Computed values

Q: What does HSE give for triclinic Al₃B₂P₅O₂₀ in No. 1?
A: The calculated direct gap Eg^dir is 8.20 eV.

Q: What does HSE give for rhombohedral SbSeI (antimony selenide iodide) in No. 166?
A: The calculated direct gap Eg^dir is 1.07 eV.

Task: estimate the HSE result for monoclinic PdBr₂ (palladium dibromide) in No. 14.
Answer: calculated direct gap Eg^dir 1.92 eV

Q: What does r2SCAN+U give for monoclinic Li₂FeO₃ in No. 5?
A: The calculated direct gap Eg^dir is 1.01 eV.

Q: What does HSE give for TaMoTcTe6 in P1?
A: The calculated direct gap Eg^dir is 0.87 eV.

Task: estimate the HSE result for monoclinic NaMnSe₂ in No. 6.
Answer: calculated direct gap Eg^dir 1.06 eV

Q: What does HSE give for triclinic InHf₂NbO₈ in No. 1?
A: The calculated direct gap Eg^dir is 4.50 eV.

Task: estimate the HSE result for rhombohedral Bi₃AlTeCl₄ in No. 166.
Answer: calculated direct gap Eg^dir 1.79 eV

Task: estimate the GGA-PBE result for Na3H5O2(SO4)2 in P-1.
Answer: calculated direct gap Eg^dir 4.96 eV

Q: What does HSE give for monoclinic AlTeI in No. 11?
A: The calculated direct gap Eg^dir is 2.32 eV.

Task: estimate the r2SCANh result for kyawthuite (bismuth antimonate).
Answer: calculated direct gap Eg^dir 4.37 eV, theoretical density 8.40 g cm⁻³ and energy relative to the most stable decomposition products -78 meV atom⁻¹

Task: estimate the r²SCAN result for CsAlTi2O6 in Immm.
Answer: calculated direct gap Eg^dir 3.52 eV

Task: estimate the r2SCANh result for monoclinic AlSbTe in No. 9.
Answer: calculated direct gap Eg^dir 2.17 eV and theoretical density 4.35 g cm⁻³

Q: What does r2SCAN+rVV10 give for triclinic Ni₃UO₆ in No. 2?
A: The calculated direct gap Eg^dir is 1.12 eV.

Q: What does HSE give for monoclinic Bi₃O₃(OH)S in No. 12?
A: The calculated direct gap Eg^dir is 2.30 eV.

Q: What does HSE give for orthorhombic CaThBr₆ in No. 51?
A: The calculated direct gap Eg^dir is 3.29 eV.

Q: What does r2SCAN+U give for trigonal NaOsMoO₆ in No. 143?
A: The calculated direct gap Eg^dir is 1.03 eV.

Q: What does GGA-PBE give for monoclinic Ba₂Lu₂O₄Te in No. 14?
A: The calculated direct gap Eg^dir is 2.23 eV.

Task: estimate the r²SCAN result for NiMn2(BO3)2 in P21212.
Answer: calculated direct gap Eg^dir 1.75 eV

Q: What does HSE give for cubic Rb₂NaAcCl₆ in No. 225?
A: The calculated direct gap Eg^dir is 6.05 eV.

Q: What does HSEsol give for rhombohedral Rb₃As₇ in No. 160?
A: The calculated direct gap Eg^dir is 1.81 eV and the theoretical density is 3.55 g cm⁻³.

Q: What does r2SCAN+U give for CuCo4O5 in P-1?
A: The calculated direct gap Eg^dir is 1.22 eV.

Q: What does r²SCAN give for monoclinic Na₅Au₄O₈F in No. 12?
A: The calculated direct gap Eg^dir is 1.97 eV.

Q: What does HSE give for double perovskite Ba₂AgIO₆?
A: The calculated direct gap Eg^dir is 1.60 eV.